Simulation summary

| compound | symmetry | system | theory | result |
|---|---|---|---|---|
| Sc5CN4 | I4/m | - | GGA-PBEsol | cell length a 7.139 Å; cell length c 4.485 Å; ρ_calc 4.254 g/cm3; average distance from each atom to its closest neighbor 2.218 Å |
| InBiS2 | No. 166 | +2.4% biaxial strain in the (0001) plane | r2SCAN meta-GGA | cell length a 3.843 Å; cell length c 25.16 Å; ρ_calc 6.005 g/cm3; average distance from each atom to its closest neighbor 2.669 Å; d_min(Bi–first shell) 2.773 Å; longest Bi–neighbour distance in the first coordination sphere 2.773 Å |
| PtPd8 | I4/mmm | - | r2SCAN meta-GGA | cell length a 8.305 Å; cell length c 3.915 Å; ρ_calc 12.87 g/cm3; average distance from each atom to its closest neighbor 2.767 Å |
| CuCo2CrO4 | No. 12 | +1.6% biaxial strain in the (001) plane | GGA-PBEsol | cell length a 11.66 Å; b lattice parameter 2.893 Å; cell length c 4.859 Å; ρ_calc 6.112 g/cm3; average distance from each atom to its closest neighbor 1.899 Å; d_min(Cu–first shell) 1.896 Å |